compound  system  functional  remark  average initial-state O 1s core-level binding energy shift relative to the same atoms in the defect-free structure [eV]
amorphous In-Ga-O with In:Ga = 1:5  12 non-hydroxyl O atoms (those within 4 Å of the defect) at interstitial H (charge -1; as a hydroxyl; nearest metals Ga at 2.5 Å, In at 2.5 Å, Ga at 2.5 Å, Ga at 2.8 Å and In at 2.9 Å)  r2SCAN meta-GGA  not checked against measurements; a learned potential made the glass; metals trap two of the electrons, and in HSE06 such forms are almost never as stable as charge +1; without the cell's charged background, about 0.2 eV higher per unit of positive charge  -0.04
InGaZnO4 (amorphous, quench rate = 3 K/ps)  11 non-hydroxyl O atoms (those within 4 Å of the defect) at interstitial H (charge +1; as a hydroxyl; nearest metals Zn at 2.5 Å, Zn at 2.6 Å, In at 2.7 Å, Zn at 2.9 Å and Zn at 3.0 Å)  r2SCAN meta-GGA  not checked against measurements; a learned potential made the glass; without the cell's charged background, about 0.2 eV higher per unit of positive charge  0.05
amorphous In-Ga-Zn oxide (In:Ga:Zn = 1:1:2)  11 O atoms (those within 4 Å of the defect) at an O vacancy (charge +2; the missing O was bonded to 3 In and 1 Zn; nearest metals In at 2.1 Å, In at 2.2 Å, Zn at 2.4 Å, In at 2.8 Å and Zn at 3.5 Å)  r2SCAN meta-GGA  not checked against measurements; a learned potential made the glass; includes a lasting rearrangement of the glass; without the cell's charged background, about 0.2 eV higher per unit of positive charge  -0.07
a-InGaZnO (In:Ga:Zn = 1:3:2)  11 non-hydroxyl O atoms (those within 4 Å of the defect) at interstitial H (charge +1; as a hydroxyl; nearest metals Ga at 2.5 Å, Ga at 2.6 Å, In at 2.9 Å, In at 3.3 Å and Zn at 3.5 Å)  r2SCAN meta-GGA  not checked against measurements; a learned potential made the glass; without the cell's charged background, about 0.2 eV higher per unit of positive charge  0.11